{"compound": "Y5GeSi2", "space_group": "I4/mcm", "method": "r²SCAN", "worst-axis ρ_0λ [×10⁻¹⁶ Ω m²]": 40.7, "spin polarisation of the current [%]": 14}
{"compound": "PbBiBr5", "space_group": "P21/m", "method": "r2SCAN+rVV10", "occupation n_4p per Br atom": 5.4, "occupied Br 4p band centre relative to the VBM [eV]": -1.43}
{"compound": "Ba2HfRuO6", "space_group": "Fm-3m", "method": "r²SCAN", "B_0 [GPa]": 176}
{"compound": "Pu2TiF8", "space_group": "C2/m", "method": "r2SCAN+U", "ΔE_hull [meV/atom]": 95, "density [g/cm^3]": 6.83, "formation energy per atom including spin-orbit coupling [eV atom⁻¹]": -3.853}
{"compound": "WMoBeB", "space_group": "Amm2", "method": "r²SCAN", "CIELAB lightness L*": 75, "CIE a*": -2, "yellowness (b*)": 1, "metric chroma C*_ab": 2}
{"compound": "Pt6CuSn", "space_group": "P4/mmm", "method": "r²SCAN", "formation energy from the elements [eV atom⁻¹]": -0.2}
{"compound": "YScPtAu", "space_group": "P4mm", "method": "r²SCAN", "spectral extent of optical hyperbolicity [eV]": 0.00, "absorptive part ε_2 of the interband dielectric function averaged from 800 to 2500 nm": 16}
{"compound": "Sr2AgGa4Al3", "space_group": "P-4m2", "method": "r²SCAN", "occupation n_3p per Al atom": 2.3, "Al 3p-band center vs. E_F (occupied states) [eV]": -3.24}
{"compound": "La2TiPdAs2O2", "space_group": "P-4m2", "method": "HSE", "theoretical band-gap energy [eV]": 0.6}
{"compound": "TaNbMnB4", "space_group": "Imm2", "method": "r²SCAN", "worst-axis ρ_0λ [×10⁻¹⁶ Ω m²]": 21.9, "spin polarisation of the current [%]": -35}
{"compound": "K2BaZn2O4", "space_group": "C2/m", "method": "r²SCAN", "theoretical band-gap energy [eV]": 2.3}
{"compound": "TcBe22", "space_group": "Fd-3m", "method": "r²SCAN", "plasma frequency [eV]": 3.46, "square root of the mean-square Fermi velocity [×10⁵ m/s]": 4.94, "ρ_0λ product [×10⁻¹⁶ Ω m²]": 23.1}
{"compound": "CsK2Au3As2", "space_group": "R-3m", "method": "r2SCAN+SOC", "valence-band spin splitting [meV]": 0.00, "spin-splitting parameter α of the valence band [eV Å]": 0.00, "CB spin splitting [meV]": 0.00, "conduction-band spin-splitting coefficient α [eV Å]": 0.00}
{"compound": "Ti3Mn2Fe", "space_group": "P4/mmm", "method": "r²SCAN", "electric field gradient V_zz at Mn [×10²¹ V/m²]": 0.33, "Mn-site field-gradient asymmetry parameter": 0.00, "magnitude of e²qQ/h at the Mn site [MHz]": 2.63, "frequency of the uppermost Mn NQR line [MHz]": 0.788, "electric field gradient V_zz at Fe [×10²¹ V/m²]": -0.93, "Fe-site field-gradient asymmetry parameter": 0.00}
{"compound": "CuAu7Al2", "space_group": "I4/mmm", "method": "r²SCAN", "Im ε_inter at ħω = 3 eV": 7.2, "Im ε_inter at ħω = 5 eV": 4.2}
{"compound": "Cr(NH3)2HP2O7·3H2O", "space_group": "P-1", "method": "r2SCAN+U+rVV10", "C44 [GPa]": 17.3, "C55 [GPa]": 10.9, "C66 [GPa]": 17.6, "C14 [GPa]": 1.4, "C15 [GPa]": -1.0, "C16 [GPa]": 13.8}